Computed values

Ga2Ge4La3(001) surface (C2/m, #12), film 8.5 angstroms in thickness / DFT (r2SCAN) / work function 3.9 eV
Fe4NiPt5 (P4/mmm, #123) / PET-OMat-S (machine-learned potential) / lowest optical phonon at the zone centre (negative if imaginary) 50.66 cm⁻¹
CrPPd(10-10) surface (P-62m, #189), film 16.4 angstroms in thickness / HISS / density of states within about 0.2 eV of the Fermi level 0.180 states/eV per atom / spin polarisation near the Fermi level 9.18 % / largest spin moment on one atom 3.722 μB
HfN2V (P4/mmm, #123) / DFT (LDA) (remark: doubtful: it includes the strain energy of another functional's geometry) / energy of mixing from HfN and VN in the Fm-3m structure 88.89 meV/atom